According to DFT-r2SCAN, the 121Sb Mössbauer spectrum of Pd8InSb2 [C2/m] has an isomer shift against InSb (Sb) of 1.09 mm/s, a quadrupole coupling (Sb) of 3.71 mm/s, a field gradient Vzz (Sb) of -8.45 ×10²¹ V/m² and a field gradient's asymmetry (Sb) of 0.42.
At the r2SCAN+rVV10 level, CsBiCuCl5 [C2/c] shows a calculated band gap of 1.34 eV.
According to r2SCAN+U+rVV10, FeRu2(CO)6Cl6·3H2O [P-1] has a magnetisation of 0.10 T.
At the DFT-r2SCAN level, Ga2Pd2La [I4/mmm] shows a nearest neighbours (Pd–Ga) of 2.52 Å and a nearest neighbours (La–Pd) of 3.35 Å.
According to r2SCAN+rVV10, Au3RbSe2 [P-3m1] has an elastic constant (C11) of 33.6 GPa, an elastic constant (C12) of 17.8 GPa, an elastic constant (C13) of 16.8 GPa, an elastic constant (C33) of 23.3 GPa, an elastic constant (C44) of 15.4 GPa and an elastic constant (C14) of -5.4 GPa.
At the DFT-r2SCAN level, NbCa2Li3O6 [C2/m] shows a mean Bader charge (Li) of 0.90 e, a mean Bader charge (Ca) of 1.54 e, a mean Bader charge (Nb) of 2.79 e and a mean Bader charge (O) of -1.43 e.
According to DFT-r2SCAN, SrCaNi2As2 [P-3m1] has an absorption of a small sphere in water (400 to 700 nm) of 31 μm²/μm³ and an absorption of a small sphere in water (700 to 1350 nm) of 6.3 μm²/μm³.
According to DFT-r2SCAN, NiCo2Hf2 [Immm] has a field gradient Vzz (Hf) of -9.88 ×10²¹ V/m², a field gradient's asymmetry (Hf) of 0.15, a quadrupole coupling size (Hf) of 805 MHz, a highest NQR line (Hf) of 172 MHz, a field gradient Vzz (Co) of 1.07 ×10²¹ V/m² and a field gradient's asymmetry (Co) of 0.43.
At the DFT-r2SCAN level, NpAsP [P4/nmm] shows a states at Fermi level with spin-orbit coupling of 0.66 per eV per atom.
According to r2SCAN+rVV10, SrPaBr6 [C2/c] has an electrons per atom (filled shells, Pa 6d) of 2.2, an electrons per atom (filled shells, Pa 5f) of 1.8, a band centre from the valence band top (filled shells, Pa 5f) of -1.30 eV, an electrons per atom (filled shells, Br 4p) of 5.4 and a band centre from the valence band top (filled shells, Br 4p) of -3.36 eV.
At the DFT-r2SCAN level, Au2Pd8Te [C2/m] shows an interband ε2 (0.5 eV) of 102, an interband ε2 (0.75 eV) of 63, an interband ε2 (1 eV) of 44, an interband ε2 (1.25 eV) of 34, an interband ε2 (1.5 eV) of 28 and an interband ε2 (2 eV) of 20.
According to DFT-r2SCAN, Y3Ir2PtZn3 [P-62m] has a wavelength (dip in reflectance) of 440 nm and a reflectance (dip in reflectance) of 51 %.
At the r2SCAN+rVV10 level, C9H8MnO8 [P-1] shows a distance to the next valence band of its spin of 0.21 eV.
At the DFT-r2SCAN level, TiNiAuZn [F-43m] shows an interband ε2 (3 eV) of 17 and an interband ε2 (5 eV) of 5.5.
At the r2SCAN+U level, zinc chromite [P1] shows an electrons per atom (filled shells, Zn 3d) of 9.9, a band centre from the valence band top (filled shells, Zn 3d) of -5.33 eV, an electrons per atom (filled shells, Cr 3d) of 4.1, a band centre from the valence band top (filled shells, Cr 3d) of -2.53 eV, an electrons per atom (filled shells, O 2p) of 5.1 and a band centre from the valence band top (filled shells, O 2p) of -4.05 eV.
According to DFT-r2SCAN, Pt2Y2Ge [C2/c] has a wavelength (dip in reflectance) of 410 nm and a reflectance (dip in reflectance) of 37 %.
According to r2SCAN+rVV10, C12H22N10O8 [P-1] has an energy above hull of 373 meV/atom, a cohesive energy of 4.35 eV/atom and a density of 1.65 g/cm³.
At the DFT-r2SCAN level, Y2PS [R-3m] shows a unscreened plasma energy of free electrons of 5.18 eV, a least unscreened plasma energy over polarisations of 4.89 eV, a lowest plasmon of 1.86 eV, an interband onset of 0.54 eV, a width of clear window above plasmon of 0.41 eV and a sunlight absorbed by an opaque piece of 47 %.
According to r2SCAN shifted to the HSE06 gap, OsCs3H7 [Fmm2] has a refractive index at long wavelengths of 1.87, an electronic permittivity of 3.51, a refractive index at 589 nm of 1.93, a birefringence at long wavelengths of 0.030, a birefringence at 589 nm of 0.042 and a Abbe number of 22.
At the r2SCAN+rVV10 level, rock-salt lanthanum phosphide shows a wavelength (dip in reflectance) of 480 nm and a reflectance (dip in reflectance) of 29 %.
At the r2SCAN+rVV10 level, Na3PTe4 [I-43m] shows a nearest neighbours (P–Te) of 2.48 Å and a nearest neighbours (Na–Te) of 3.20 Å.
At the DFT-r2SCAN level, Sn2In2Rh3 [R-3m] shows a field gradient Vzz (In) of -9.26 ×10²¹ V/m², a field gradient's asymmetry (In) of 0.00, a quadrupole coupling size (In) of 173 MHz, a highest NQR line (In) of 28.8 MHz, a field gradient Vzz (Sn) of 12.5 ×10²¹ V/m² and a field gradient's asymmetry (Sn) of 0.00.
According to DFT-r2SCAN, Tl3Ca [Pm-3m] has an elastic constant (C11) of 54.1 GPa, an elastic constant (C12) of 28.4 GPa and an elastic constant (C44) of 17.1 GPa.
At the DFT-r2SCAN level, CrMnSb2 [P-3m1] shows a net magnetic moment of 1.76 μB per atom.